Simulation summary

When C5H5FBrN (P21/m) (pressure: 3 GPa) is calculated with r2SCAN+D3(BJ), the volume per atom is 10 A^3/atom. We ran rev-vdW-DF2 on Ga3B5N6As2 (Pmm2) and found that its volume per atom is 14 A^3/atom. When RuAlTi (Pmma) is calculated with r2SCAN meta-GGA, the volume per atom is 15 A^3/atom. We ran r2SCAN meta-GGA on SnCdO2 (I-42d) (in the unit cell of CdZnO2) and found that its N(E) within ~0.2 eV of EF is 0.240 states/eV per atom. When Ga2AlN2P (Imm2) (-0.5% biaxial strain in the (010) plane) is calculated with B1WC, the threshold energy for strong absorption (10 per micrometer) is 3.909 eV, the reflectivity at 589 nm is 20.36 %, the RI at 589 nm is 2.644, the optical constant k at λ = 589 nm is 0.020, the RI at 193 nm is 2.981 and the optical constant k at λ = 193 nm is 1.897. We ran BEEF-vdW on PtSn2ZrSe8 (P2/m) and found that its theoretical E_gap is 0.3 eV. When Cu8W (I4/mmm) is calculated with HSE06 hybrid DFT, the N(E) within ~0.2 eV of EF is 0.352 states/eV per atom. When CH7N7O4 (Pc) (pressure: 4.5 GPa) is calculated with HSE06+D3, the longest N–neighbour distance in the first coordination sphere is 1.358 Å and the volume change is -14.76 %.